At the HSE06 level, Te on Si's site next to interstitial F in diamond cubic Si (Fd-3m) (charge 0, spin 1/2, about C3v symmetry, nucleus: Si with 3 Si at 2.34 Å and 1 Te at 2.61 Å, with the most spin, mean of 3 alike) (remark: the cell is far too small for this state; sensitive to the k-mesh; the isotropic part lacks core polarization) shows a ²⁹Si A-tensor principal component of least magnitude of -1.35 MHz, a ²⁹Si principal hyperfine coupling constant (intermediate in magnitude) of -1.55 MHz and a silicon-29 hyperfine interaction along the principal axis of strongest coupling of -20.0 MHz. At the HSE06 level, the complex formed by a P atom occupying a Si lattice site and a B atom occupying a C lattice site in 4H-SiC (4H polytype, charge +1, spin 1/2, on the quasi-cubic site of C and the quasi-cubic site of Si, about C1 symmetry, nucleus: Si with 3 C at 1.87 to 1.91 Å and 1 B at 2.00 Å, 2.0 Å from the atom with the most spin) (remark: the isotropic part lacks core polarization) shows a ²⁹Si A-tensor principal component of least magnitude of 14.3 MHz, a ²⁹Si principal hyperfine coupling constant (intermediate in magnitude) of 16.2 MHz and a silicon-29 hyperfine interaction along the principal axis of strongest coupling of -25.0 MHz. At the HSE06 level, La on Hf's site next to interstitial H in HfSiO4 (I41/amd) (charge +1, spin 1/2, about C1 symmetry, nucleus: Si with 4 O at 1.61 to 1.66 Å, 2.83 Å from the atom with the most spin) (remark: the defect's images may have set the spin's place; the isotropic part lacks core polarization) shows a ²⁹Si A-tensor principal component of least magnitude of 12.1 MHz, a ²⁹Si principal hyperfine coupling constant (intermediate in magnitude) of 13.6 MHz and a silicon-29 hyperfine interaction along the principal axis of strongest coupling of 14.0 MHz. According to HSE06, the complex formed by a N antisite on the O site and a B atom occupying a Si lattice site in sinoite (Si2N2O) (charge -1, spin 1/2, about C1 symmetry, nucleus: Si with 1 O at 1.63 Å and 3 N at 1.70 to 1.75 Å, 3.93 Å from the atom with the most spin) (remark: the isotropic part lacks core polarization) has a ²⁹Si A-tensor principal component of least magnitude of -6.55 MHz, a ²⁹Si principal hyperfine coupling constant (intermediate in magnitude) of -6.79 MHz and a silicon-29 hyperfine interaction along the principal axis of strongest coupling of -9.38 MHz. According to HSE06, the complex formed by a substitutional Si impurity and a substitutional B impurity in cubic diamond (C) (charge 0, spin 1/2, about C3v symmetry, nucleus: Si with 3 C at 1.73 Å and 1 B at 1.83 Å, part of the defect, 1.83 Å from the atom with the most spin) (remark: the isotropic part lacks core polarization) has a ²⁹Si A-tensor principal component of least magnitude of -97.2 MHz, a ²⁹Si principal hyperfine coupling constant (intermediate in magnitude) of -97.2 MHz and a silicon-29 hyperfine interaction along the principal axis of strongest coupling of -245 MHz. At the HSE06 level, an interstitial Rh atom in beta-Si3N4 (charge +2, spin 1/2, about Ci symmetry, nucleus: Si with 4 N at 1.72 to 1.76 Å, 3.5 Å from the atom with the most spin, mean of 2 alike) (remark: the isotropic part lacks core polarization) shows a ²⁹Si A-tensor principal component of least magnitude of 2.86 MHz, a ²⁹Si principal hyperfine coupling constant (intermediate in magnitude) of 3.60 MHz and a silicon-29 hyperfine interaction along the principal axis of strongest coupling of 4.15 MHz. According to HSE06, Ir on Si's site in zinc-blende SiGe (F-43m) (an ordered alloy, charge 0, spin 1/2, about C3v symmetry, nucleus: Si with 4 Ge at 2.40 Å, 7.78 Å from the atom with the most spin, mean of 3 alike) (remark: rough, as it's sensitive to the k-mesh; the isotropic part lacks core polarization) has a ²⁹Si A-tensor principal component of least magnitude of -4.54 MHz, a ²⁹Si principal hyperfine coupling constant (intermediate in magnitude) of -4.61 MHz and a silicon-29 hyperfine interaction along the principal axis of strongest coupling of -8.37 MHz. At the HSE06 level, the complex formed by a Hf atom occupying a Si lattice site and a Hf atom occupying a Si lattice site in α-quartz SiO2 (P3221, no. 154) (charge +1, spin 1/2, about C1 symmetry, nucleus: Si with 4 O at 1.61 Å, 4.22 Å from the atom with the most spin) (remark: the isotropic part lacks core polarization) shows a ²⁹Si A-tensor principal component of least magnitude of -0.32 MHz, a ²⁹Si principal hyperfine coupling constant (intermediate in magnitude) of -0.52 MHz and a silicon-29 hyperfine interaction along the principal axis of strongest coupling of -1.17 MHz.